DFT results

Formula, Symmetry, Case, measured, Functional, Calculated bandgap [eV]
ZrNbGa₄, F-43m, -, -, HSE, 0.00
NiSnSb, F-43m, -, -, N12, 0.00
MgS, P42/mnm, on the lattice of MgSe, -, HISS, 4.34
Bi2In2S3O3, P1, -, -, rev-vdW-DF2, 1.25
RhPt₂Al₄, R-3m, -, -, PBEsol+DMFT, 0.00
RbMgTlF₄, I4mm, -, -, PBE0+SOC, 5.79
Cu₂ZnSiS₄, Pc, "ε_[100] = +1%, uniaxial", unstrained Cu2ZnSiS4 (α): band gap 3.0 eV (approximate value), HSE, 3.00
Ba₄SSe₃, R-3m, -, -, B3PW91, 3.31
RhPt₃B₄, C222, -, -, AM05, 0.00
LaIr₂SiAs, I4mm, -, -, MS-PBEl, 0.00
MgTlInZnF₆, F-43m, -, -, HSE, 3.91
InScGe₂O₇, C2, -, -, r2SCAN50, 8.28
monoclinic Ga₂O₃, -, -, "band gap 4.8 eV (β, 298 K)", evGW0@r2SCAN, 4.72
AgH₂N, P-42₁m, -, -, HSEsol, 1.22
HfRhCuSi₂, I-4m2, -, -, HSE, 0.00
MoIr₃Al₂, P4/mmm, -, -, HSE12s, 0.00